DFT results

At the rSCAN level, HfZr2MoN4 (space group Pmmm) shows a density of states within about 0.2 eV of the Fermi level of 0.347 states/eV per atom.
According to HSE, MgNi2Ga (space group P4/mmm) (on the lattice of MgPt2Ga) has a density of states within about 0.2 eV of the Fermi level of 0.321 states/eV per atom, a spin polarisation near the Fermi level of 2.24 % and a largest spin moment on one atom of 0.392 μB.
According to HSE12s+SOC, LaPd4Pt (space group Cmmm) has a density of states within about 0.2 eV of the Fermi level of 0.485 states/eV per atom.
At the optB88-vdW level, V2Ir3Ga (space group P4/mmm) shows a density of states within about 0.2 eV of the Fermi level of 0.809 states/eV per atom.